Within DFT (r2SCAN), La(H2PO2)3 (lanthanum(III) hypophosphite) (P-1) is found to have a m_h* (21° from b*) of 2.1 m_0, a hole mass 7° off [101] of 3.1 m_0 and a hole mass 12° off [11−1] of 8.1 m_0.
LiCePO (P4/nmm) was studied in DFT (r2SCAN), where its m_h (∥ ab) equals 0.42 m_0 and its hole effective mass along the c axis equals 0.96 m_0.
Tl2PbHfS4 (C2/c) was studied in r2SCAN+rVV10, where its effective mass of holes at 5° to the bc-plane normal equals 0.25 m_0, its effective mass of holes in the b direction equals 0.51 m_0 and its hole effective mass at 5 degrees from the crystallographic c direction equals 0.64 m_0.
C19H12INO (P2_1) was studied in r2SCAN+rVV10, where its m* of holes at 4° from the a-axis equals 5.9 m_0, its effective mass of holes in the b direction equals 36 m_0 and its hole effective mass at 4° from the normal to the ab plane equals 39 m_0.
C28H16Cd2N4O8 (P-1) was studied in r2SCAN+rVV10, where its hole mass 19° off [1−10] equals 2.6 m_0 and its hole mass 7° off [110] equals 33 m_0.
Within r2SCAN+U+rVV10, Mn3In2Br8 (C2/m) is found to have a hole effective mass along [100] of 0.93 m_0, an effective mass of holes in the b direction of 2.1 m_0 and a hole effective mass perpendicular to the ab plane of 2.2 m_0.
Within DFT (r2SCAN), CaY2O4 (Pnma) is found to have a hole effective mass along [100] of 1.9 m_0, a hole effective mass along the c axis of 5.3 m_0 and an effective mass of holes in the b direction of 6.3 m_0.
Within r2SCAN+rVV10, Rb2PbSnSb2 (P3m1) is found to have a m_h (∥ ab) of 0.54 m_0 and a hole effective mass along the c axis of 0.18 m_0.